TiSn<sub>2</sub>Se<sub>6</sub> (R-3, rhombohedral), neutral Li interstitial defect (Li<sub>i</sub>), 36-atom cell, from the pure elements by PBE+D3(BJ) -> E<sub>form</sub> -2.3 eV
Ti₃WCN (No. 44), neutral interstitial C (Cᵢ), 30-atom simulation cell, with respect to the elemental phases by PET-OMat-S (machine-learned potential) -> E<sub>form</sub> -1.7 eV
K<sub>2</sub>TaNbO<sub>6</sub> (P4/mmm, tetragonal), neutral O-site vacancy (V<sub>O</sub>) (next to 2 Nb), 30-atom cell, from the pure elements by PBE (remark: doubtful: it includes the strain energy of another functional's geometry) -> E<sub>form</sub> 5.2 eV
C (Fd-3m), neutral Li interstitial, 32-atom cell, from the pure elements by r2SCAN+D4 (remark: doubtful: it includes the strain energy of another functional's geometry) -> E<sub>form</sub> 8.3 eV
Hf<sub>3</sub>ZrC<sub>4</sub> (Pmmm, orthorhombic), neutral Hf-site vacancy (V<sub>Hf</sub>) (site 1 of 2), 32-atom cell, from the pure elements by PET-OMAD-S (machine-learned potential) -> E<sub>form</sub> 9.3 eV
2H-WSe<sub>2</sub>, neutral W-site vacancy (V<sub>W</sub>), 24-atom cell, W-rich by PBE+D3(BJ) -> E<sub>form</sub> 4.9 eV
MgCdZnTe3 (P3m1), neutral Te vacancy (next to 4 Mg), 48-atom cell, from the pure elements by LDA (remark: doubtful: it includes the strain energy of another functional's geometry) -> E<sub>form</sub> 3.7 eV
Cd<sub>3</sub>Zn<sub>3</sub>S<sub>2</sub>Te<sub>4</sub> (P3m1, trigonal), neutral Te-on-S antisite (Te<sub>S</sub>) (next to 4 Cd), 36-atom cell, from the pure elements by PET-OMAD-S (machine-learned potential) -> E<sub>form</sub> 0.5 eV
SrPbGe<sub>2</sub>O<sub>6</sub> (P4/mmm, tetragonal), neutral O-site vacancy (V<sub>O</sub>) (site 1 of 2), 30-atom cell, from the pure elements by SevenNet-l3i5 (machine-learned potential) -> E<sub>form</sub> 3.2 eV
MgRuSn4 (I4/mcm), neutral Mg vacancy, 24-atom cell, from the pure elements by MACE-MPA-0 (machine-learned potential) -> E<sub>form</sub> 0.6 eV
HfZrO<sub>4</sub> (P-42<sub>1</sub>m, tetragonal), neutral Hf-site vacancy (V<sub>Hf</sub>), 24-atom cell, from the pure elements by PBEsol (remark: doubtful) -> E<sub>form</sub> 17.2 eV
WTaS2Se2 (P3m1), neutral Se-on-Ta antisite, 24-atom cell, from the pure elements by optB88-vdW (remark: doubtful: it includes the strain energy of another functional's geometry) -> E<sub>form</sub> 5.0 eV
InSbSe<sub>3</sub>, neutral Sb-on-In antisite (Sb<sub>In</sub>) in a sheet, 20-atom cell, from the pure elements by PET-OMat-S (machine-learned potential) -> E<sub>form</sub> 0.5 eV
Si<sub>6</sub>Ge<sub>5</sub>Sn (P1, triclinic), neutral Si-site vacancy (V<sub>Si</sub>) (site 3 of 6), 24-atom cell, from the pure elements by MACE-MPA-0 (machine-learned potential) -> E<sub>form</sub> 1.3 eV
BiIn2GaO6 (R3), neutral In vacancy (site 1 of 2), 30-atom cell, from the pure elements by PBE -> E<sub>form</sub> 5.3 eV
YSc2InN4 (R3m), neutral In-on-Y antisite, 32-atom cell, from the pure elements by PBEsol -> E<sub>form</sub> 3.8 eV
GeBi<sub>4</sub>Te<sub>7</sub> (P-3m1, trigonal), neutral Ge-on-Bi antisite (Ge<sub>Bi</sub>) (site 2 of 2), 36-atom cell, from the pure elements by MACE-MPA-0 (machine-learned potential) (remark: doubtful: it includes the strain energy of another functional's geometry) -> E<sub>form</sub> 0.4 eV
NbWSe<sub>4</sub> (P-6m2, hexagonal), neutral Cu interstitial defect (Cu<sub>i</sub>), under -2.4% of biaxial strain in the (0001) plane, 24-atom cell, from the pure elements by r2SCAN+rVV10 -> E<sub>form</sub> 0.3 eV
W2Mo2S3Te5 (Pm), neutral Te-on-S antisite (site 2 of 3), 24-atom cell, from the pure elements by rev-vdW-DF2 -> E<sub>form</sub> 1.2 eV
In<sub>2</sub>Ga<sub>3</sub>Al<sub>3</sub>N<sub>8</sub> (Pm, monoclinic), neutral In-site vacancy (V<sub>In</sub>) (site 1 of 2), 32-atom cell, from the pure elements by PBEsol -> E<sub>form</sub> 5.8 eV
WMo<sub>2</sub>Si<sub>6</sub> (C222, orthorhombic), neutral Mo-site vacancy (V<sub>Mo</sub>), 36-atom cell, from the pure elements by r2SCAN -> E<sub>form</sub> 3.1 eV
InGa3Al2P6 (Pmm2), neutral In-on-Ga antisite (site 2 of 2), 24-atom cell, from the pure elements by PBEsol -> E<sub>form</sub> 0.4 eV
β-GaSe (P63/mmc), neutral Ga-on-Se antisite, 32-atom cell, Se-rich by PBE+D3(BJ) -> E<sub>form</sub> 4.0 eV
LaCoAl<sub>4</sub> (Pmma, orthorhombic), neutral Al-site vacancy (V<sub>Al</sub>) (next to 2 Co), 24-atom cell, from the pure elements by PBEsol -> E<sub>form</sub> 2.3 eV